Computed values

| formula | case | theory | remark | result |
|---|---|---|---|---|
| gas-phase reaction MoMe6 + NH3 → MoMe5(NH2) + CH4 | - | r2SCAN-D4//PBE0-D3(BJ) | not checked against measurements | enthalpy of reaction at 298 K -80.9 kJ/mol |
| EtCpH adsorbed on Ni/Si-terminated NiSi(010) (axes b < a < c) | EtCpH: 1-ethylcyclopentadiene | rev-vdW-DF2 | this method missed its lab check | ΔE_ads (negative for stable adsorption) -2.44 eV; formation energy with CH4(g) and H2(g) as reference states 4.67 eV |